Computed values

crystal; space group; system; functional; remark; smallest-magnitude principal value of the ⁷³Ge hyperfine tensor [MHz]; ⁷³Ge hyperfine principal value A2 (ordered by magnitude) [MHz]; germanium-73 hyperfine interaction along the principal axis of strongest coupling [MHz]
Ge (germanium); -; pair made of O at an interstitial site and a substitutional S impurity (O(i)–S(Ge)), at the measured lattice, charge +1, spin 1/2, about C1 symmetry, nucleus: Ge with 4 Ge at 2.44 to 2.45 Å, 6.08 Å from the atom with the most spin; DFT-HSE06; the isotropic part lacks core polarization; -16.5; -16.8; -19.8
zincblende SiGe; No. 216; Si-site Ni (NiSi), an ordered alloy, charge -2, spin 1, about C3v symmetry, nucleus: Ge with 1 Ni at 2.33 Å and 3 Si at 2.37 Å, 2.33 Å from the atom with the most spin; DFT-HSE06; "rough, as it's sensitive to the k-mesh; the isotropic part lacks core polarization"; 6.35; 6.35; 6.39
alpha-quartz germanium dioxide; -; pair made of Ge-site P and Ge-site Hf (PGe–HfGe), charge 0, spin 1/2, about C1 symmetry, nucleus: Ge with 3 O at 1.77 to 1.79 Å, with the most spin; DFT-HSE06; "this charge is never the stable one; the isotropic part lacks core polarization"; -813; -814; -873